## Pt3Au on amorphous ZrO2
r2SCAN results
remark: a learned potential made the glass
work function of the parted electrode: 5.294 eV
unrelaxed work of separation: 1.261 J/m²

## TaB2(10-11) [P6/mmm]/ZrO2(100) [P42/nmc]
r²SCAN+rVV10 results
remark: this method failed a lab check: work of separation
work of separation: 1.68 J/m²

## amorphous HfO2 with a LaSn metal gate
r2SCAN results
remark: a learned potential made the glass
work function of the parted electrode: 2.631 eV
unrelaxed work of separation: 2.420 J/m²

## Fd-3m HfW2(100) on I4/mmm Ba4Sb2O(001)
r²SCAN+rVV10 with HSE06 band edges results
remark: this method failed a lab check: a barrier's change between two metals on one substrate
electron barrier: 0.39 eV
hole barrier: 0.56 eV

## Al0.25Ga0.75N/GaN(0001) heterojunction with an interfacial Cu interstitial, 2.85 × 10¹⁴ atoms per square centimeter
r2SCAN results
energy relative to the main interface site (as an interstitial, in the interior of GaN): 0.07 eV
energy relative to the main interface site (as an interstitial, in the interface): 0.00 eV
energy relative to the main interface site (as an interstitial, in the interior of Al0.25Ga0.75N): 0.04 eV

## ScNi in contact with AlGaSb2(001)
r²SCAN with HSE06 band edges results
remark: this method failed its lab check
electron barrier: 0.26 eV
hole barrier: 0.59 eV

## PbF2(111) [Fm-3m]/Ba2ZnAs2(010) [Ibam]
r²SCAN+rVV10 with HSE06 band edges results
valence offset (film less substrate): -3.48 eV

## Mo2N(001) [I41/amd]/Ni3P(110) [I-4]
r²SCAN+rVV10 results
work of separation: 3.26 J/m²
shortest distance across: 1.98 Å
contact potential: -1.29 eV